First-principles data

Task: estimate the LAK with a full core hole on r²SCAN geometries result for an O atom (neighbours Ga at 1.83 Å (which has 4 O), Ga at 2.02 Å (4 O), Zn at 2.12 Å (4 O), In at 2.14 Å (5 O); 1.69 Å from the defect) at an O vacancy (charge +2; the missing O was bonded to 1 In, 1 Ga and 2 Zn; nearest metals Ga at 1.9 Å, In at 2.4 Å, Zn at 2.4 Å, Zn at 2.9 Å and Zn at 3.0 Å) in non-crystalline In–Ga–Zn oxide with [In]:[Ga]:[Zn] = 3:1:2 (1 eV line broadening, absolute energy scale set by the measured peak of ZnO) (remark: not checked against measurements; a learned potential made the glass; includes a lasting rearrangement of the glass).
Answer: peak cross-section of the O K-edge absorption (1st of 4 peaks) 1.05 Mb, peak cross-section of the O K-edge absorption (2nd of 4 peaks) 1.04 Mb, peak cross-section of the O K-edge absorption (3rd of 4 peaks) 0.82 Mb and peak cross-section of the O K-edge absorption (4th of 4 peaks) 0.38 Mb

Task: estimate the PBE0-D3(BJ) result for the gas-phase reaction ZnPh2 → ZnPh + Ph (remark: not checked against measurements).
Answer: bond dissociation enthalpy at 298 K 334.2 kJ/mol and reaction entropy at 298 K and 1 bar 186 J/(mol K)

Task: estimate the BEEF-vdW on rev-vdW-DF2 geometries result for an ordered monolayer of the alkene C8H7F9 (Si-H* + R-CH=CH2 → Si-CH2CH2R*, R = 1H,1H,2H,2H-perfluorohexyl) on H-terminated Si(100)-(2×1) (one H per dimer atom) (coverage 3.38 molecules nm⁻², 2 per surface cell) (remark: not checked against measurements).
Answer: reaction energy per molecule (from the uncoated surface and the gas, negative if favourable) -1.69 eV

Task: estimate the r²SCAN+rVV10 result for the band of the antisymmetric deformation of CH3 bonded to N (4 modes per cell) at the reacting site after the step O-H* + SiMe2(NMe2)2 → O-SiMe2(NMe2)* + HNMe2 on (101)-oriented alpha-cristobalite SiO$_{2}$ with 4.9 Q3 Si-OH surface sites per nm² (1.6 nm² supercell) (remark: not checked against measurements; the product may have lower forms).
Answer: infrared intensity (per cell, field normal to the surface) 9.8 km/mol

Task: estimate the B2GP-PLYP-D3(BJ)//ωB97X-D3(BJ) result for the gas-phase dissociation SbH2(NMe2) → SbH(NMe2) + H (remark: not checked against measurements).
Answer: bond dissociation energy at 0 K 2.55 eV

Q: What does B2GP-PLYP-D3(BJ)//ωB97X-D3(BJ) give for the reaction GeOI$_{2}$(g) + e⁻ → GeOI⁻(g) + I(g) (remark: not checked against measurements)?
A: The thermochemical threshold energy at 0 K is -1.41 eV.

Q: What does HISS give for a C_3≡Si• defect near the interface of SiO$_{2}$ on the polar faces of 4H-SiC (0.8 Å into the 4H-SiC from interface 1, the Si face, (0001), of 4H-SiC against SiO2, total charge 0, reaction: Si• + H2 → Si-H + H) (remark: one path at one site in one model; the released atom ends up bonded, not free; the same calculation in HSE06 missed its lab check)?
A: The forward barrier is 1.04 eV, the reverse barrier is 2.45 eV and the reaction energy (final less initial state) is -1.41 eV.

Task: estimate the DD-RSH-CAM result for a $\mathrm{Ar_{i}}$ center in ordered In$_{0.125}$Al$_{0.875}$N (Cm, No. 8) (ordered alloy) (remark: the carriers may be the host's own; a lower state may be missing; this method missed its lab check on levels).
Answer: zero phonon line (electron capture at charge +1) 2.63 eV, relaxation energy (electron capture at charge +1) 1.01 eV, mean phonon energy (electron capture at charge +1) 80 meV, classical barrier to nonradiative capture (electron capture at charge +1) 0.64 eV, emission peak if radiative (electron capture at charge +1) 1.61 eV and emission width at 300 K (electron capture at charge +1) 0.70 eV

Task: estimate the r²SCAN+rVV10 result for TaCl$_{5}$ adsorbed on a β-Si$_{3}$N$_{4}$(0001) surface terminated with 6.0 NH$_{2}$ nm⁻² and 6.0 NH nm⁻² (molecularly adsorbed at 0.67 per nm²) (remark: a bond of the surface opens).
Answer: net Bader charge on the adsorbate -0.39 e and vacuum level shift on adsorption 2.12 eV

Q: What does r2SCAN meta-GGA give for the $\mathrm{V_{C}}$-$\mathrm{V_{Si}}$ complex in 4H-silicon carbide (Si at the h site, C at the k site, total moment 2 μB for q = 0 and 1 μB for q = -1, metastable geometry for q = -1) (remark: the spin is unsure; such values missed their lab check)?
A: The relaxation energy (charge 0, from the geometry of charge -1) is 0.29 eV, the Huang Rhys factor (charge 0, from the geometry of charge -1) is 4.9, the effective phonon energy (charge 0, along the 0/-1 configuration coordinate) is 49 meV, the relaxation energy (charge -1, from the geometry of charge 0) is 0.30 eV, the Huang Rhys factor (charge -1, from the geometry of charge 0) is 4.7 and the effective phonon energy (charge -1, along the 0/-1 configuration coordinate) is 53 meV.

Task: estimate the r²SCAN on r²SCAN+rVV10 geometries result for hydroxylated m-HfO$_{2}$(001) at a bridging OH coverage of 7.6 nm⁻².
Answer: electronic dielectric constant (in the middle of a thin slab, along its normal) 4.3

Task: estimate the DD-PBE0 on HSE06 geometries result for a $\mathrm{C_{N}}$ center in w-aluminum nitride (charge +2, spin 1/2, about Cs symmetry, nucleus: N with 1 C at 1.59 Å and 3 Al at 1.81 to 2.01 Å, 1.59 Å from the atom with the most spin) (remark: this charge is never the stable one; the ground state is unsure).
Answer: isotropic ¹⁴N hyperfine coupling a 1.71 MHz, axial ¹⁴N hyperfine coupling b (A∥ = a + 2b) 5.50 MHz, quadrupole coupling eQVzz/h of ¹⁴N 4.50 MHz and net spin on the atom (in its Voronoi cell) 0.091 electrons

Task: estimate the rev-vdW-DF2 result for the reaction Sc(Me-amd)3* → Sc(Me-amd)2* + Me-amd* on Al/Sc-terminated Al3Sc(111) (Me-amd: N,N'-dimethylacetamidinate) (remark: this method puts whole depositions too far uphill).
Answer: reaction energy (each species adsorbed separately) -0.33 eV

Q: What does scalar-relativistic r²SCAN give for an isolated Li⁰–Co⁰ atom pair (lowest state found, E$_{int}$/V$_{nn}$, with V$_{nn}$ the nuclear repulsion energy) (remark: not checked against measurements)?
A: The screening function (0.07 Å apart) is 0.603, the screening function (0.1 Å apart) is 0.506, the screening function (0.125 Å apart) is 0.444, the screening function (0.15 Å apart) is 0.391, the screening function (0.2 Å apart) is 0.304 and the screening function (0.25 Å apart) is 0.235.

Task: estimate the HSE06 on r²SCAN geometries result for the O atom (of those within 4 Å) whose 1s level changes most at an O vacancy holding one H (charge -1; with two electrons trapped on metals) in amorphous In-Zn oxide (In:Zn = 1:5) (remark: such values missed their lab check; a learned potential made the glass; most sites may ionize in a larger cell; most sites are probably less stable than at charge +1).
Answer: size of the quadrupole coupling C_Q of ¹⁷O (mean over 5 sites) 2.07 MHz, size of the quadrupole coupling C_Q of ¹⁷O (lowest of 5 sites) 1.04 MHz, size of the quadrupole coupling C_Q of ¹⁷O (highest of 5 sites) 3.49 MHz and scatter (1σ) of the size of the quadrupole coupling C_Q of ¹⁷O (over 5 sites) 0.93 MHz

Task: estimate the r²SCAN+rVV10//rev-vdW-DF2 result for the reaction Rh(EtCp)(cod)* + O* → Rh(cyclo[CH2CH2CHCHCH2CHCHCH])(EtCp)* + OH* on Rh(111) (cod: 1,5-cyclooctadiene) (remark: the same calculation in rev-vdW-DF2 missed its lab check; the slab's lower magnetic state isn't used).
Answer: activation barrier from the separately adsorbed reactants 1.32 eV